First-principles data

* Zn-for-Si substitution at the (131) twin boundary of C54-TiSi₂, 1.37 solute atoms per nm², with a the shortest axis and c the longest: RPBE (remark: not checked against measurements) segregation energy from the same sort of site in bulk TiSi2 (negative if bound) (most stable site) -0.46 eV